Calculated properties

HSE06@PBE run on ZnTa₂O₆ (zinc tantalate) in C2, No. 5, (001) facet, slab thickness = 5.8 Å finished: ionisation energy = 7.28 eV